Calculations on the gas-phase reaction SiMe3(NMe2) → SiMe2(NMe2) + Me with PBE0-D3(BJ) yield a bond dissociation enthalpy (BDE) at 298 K of 363.5 kJ/mol and an entropy of reaction at 298 K and 1 bar of 162 J/(mol K).